compound, system, method, "R(Ti-N_LG) in the reactant, LG = leaving group [Å]", total Wiberg-Mayer bond order to the leaving ligand, compliance-based force constant of the bond that breaks [N/m], net Bader charge on the leaving group in the reactant [e], vertical electronic dissociation energy (unrelaxed fragments) [kJ/mol]
gas-phase reaction TiCp(NMe2)3 → TiCp(NMe2)2 + NMe2, -, PBE0-D3(BJ), 1.922, 0.99, 280, -0.51, 318
gas-phase reaction Ti(NH2)(NMe2)3 → Ti(NH2)(NMe2)2 + NMe2, -, PBE0-D3(BJ), 1.900, 0.98, 312, -0.52, 348
gas-phase reaction Ti(NH2)(OMe)3 → Ti(OMe)3 + NH2, -, PBE0-D3(BJ), 1.893, 1.03, 325, -0.54, 395
gas-phase reaction Ti(NMe2)3 → Ti(NMe2)2 + NMe2, -, PBE0-D3(BJ), 1.913, 0.94, 293, -0.58, 355
gas-phase reaction Ti(NHtBu)4 → Ti(NHtBu)3 + NHtBu, -, PBE0-D3(BJ), 1.904, 0.99, 295, -0.54, 376
gas-phase reaction Ti(SiH3)(NMe2)3 → Ti(SiH3)(NMe2)2 + NMe2, -, PBE0-D3(BJ), 1.878, 1.04, 326, -0.48, 370
gas-phase reaction TiBr(NMe2)3 → TiBr(NMe2)2 + NMe2, -, PBE0-D3(BJ), 1.870, 1.06, 337, -0.46, 357
gas-phase reaction Ti(hmds)(OMe)3 → Ti(OMe)3 + hmds, hmds: bis(trimethylsilyl)amido, PBE0-D3(BJ), 1.912, 0.91, 272, -0.53, 444
gas-phase reaction TiCl3(NEtMe) → TiCl3 + NEtMe, -, PBE0-D3(BJ), 1.823, 1.21, 395, -0.30, 337
the gas-phase reaction TiCl4(NH2Me) → TiCl4 + MeNH2, -, PBE0-D3(BJ), 2.279, 0.33, 83, 0.11, 131
the gas-phase reaction TiCp(NEt2)3 → TiCp(NEt2)2 + NEt2, -, PBE0-D3(BJ), 1.935, 0.94, 265, -0.53, 334